Simulation summary

* lithium hydrogen selenite (P2₁2₁2₁, orthorhombic), at 300 K: r2SCAN frequency below which heat is carried (50%) 45 cm-1
* Cs2Al2O(PO4)2 (P-1), at 300 K: r2SCAN frequency below which heat is carried (50%) 98 cm-1
* HoCu3Fe4O12 (Im-3), at 300 K: r²SCAN+U frequency below which heat is carried (50%) 120 cm-1, frequency below which heat is carried (90%) 493 cm-1
* HoGG (Ia-3d, cubic), at 600 K: r2SCAN frequency below which heat is carried (50%) 46 cm-1, frequency below which heat is carried (90%) 92 cm-1
* H₃O₉P₃Sc₂ (P6₃/m, hexagonal), at 300 K: r2SCAN frequency below which heat is carried (90%) 145 cm-1
* CdZr4(PO4)6 (R-3), at 300 K: r2SCAN frequency below which heat is carried (50%) 58 cm-1
* ErAG (erbium aluminium garnet), at 300 K: r2SCAN frequency below which heat is carried (50%) 55 cm-1, frequency below which heat is carried (90%) 149 cm-1
* samarium sesquioxide (Ia-3, cubic), at 300 K: r2SCAN frequency below which heat is carried (50%) 45 cm-1, frequency below which heat is carried (90%) 107 cm-1
* junitoite (CaZn₂Si₂O₇·H₂O), at 300 K: r2SCAN frequency below which heat is carried (90%) 122 cm-1
* B₂CuO₁₆S₄ (P-1, triclinic), at 300 K: r2SCAN frequency below which heat is carried (90%) 298 cm-1
* Al₃Cr₂O₁₂Y₃ (Ia-3d, cubic), at 600 K: r²SCAN+U frequency below which heat is carried (50%) 61 cm-1, frequency below which heat is carried (90%) 185 cm-1
* SrHf4(AsO4)6 (R-3), at 300 K: r2SCAN frequency below which heat is carried (50%) 46 cm-1, frequency below which heat is carried (90%) 197 cm-1
* CsFeMo₂O₈ (P-3, trigonal), at 300 K: r²SCAN+U frequency below which heat is carried (50%) 62 cm-1
* Zn4B6O12Te (I-43m), at 300 K: r2SCAN frequency below which heat is carried (50%) 52 cm-1, frequency below which heat is carried (90%) 314 cm-1
* monoclinic barium carbonate, at 300 K: r2SCAN frequency below which heat is carried (90%) 117 cm-1
* CuNd₂O₁₄S₂Te₂ (P-1, triclinic), at 600 K: r2SCAN frequency below which heat is carried (90%) 299 cm-1